Simulation summary

bare TiN(100) versus amorphous SiO2 with 4.1 OH per nm², initial uptake of tricarbonyl(trimethylenemethane)ruthenium after the inhibitor benzotriazole (100 Pa; a layer with a one-molecule gap in each cell wherever it stays), precursor at 10 Pa
functional: transition-state theory on rev-vdW-DF2//r²SCAN+rVV10 (no better than guessing on published processes)
remark: this method missed its lab check on sticking probabilities; first steps on ideal surfaces, not a film's selectivity; one patch of a glass that a learned potential made; the limits are for a further step that takes 1 s or no time; the reference surface relaxed to a lower form; the slab has a lower form; this approach missed its lab check on selectivity; uptake on SiO2 may be too low; uptake on TiN(100) is rough
lower-bound log₁₀ uptake-rate ratio, TiN(100)/SiO₂, at 350 °C: -20.7
log10 of the TiN(100)/SiO₂ uptake rate ratio, upper limit, at 350 °C: -16.9